First-principles data

BN in F-43m, B on N's site, charge -1, spin 1/2, about C3v symmetry, nucleus: B with 4 N at 1.56 to 1.57 Å, 4.02 Å from the atom with the most spin, mean of 3 alike / PBEsol on HSE06 geometries / isotropic hyperfine parameter a for ¹¹B 9.17 MHz / ¹¹B anisotropic hyperfine constant b (A∥ = a + 2b) 1.62 MHz / nuclear quadrupole coupling constant of ¹¹B -0.09 MHz / Voronoi atomic spin population ρ 0.012 electrons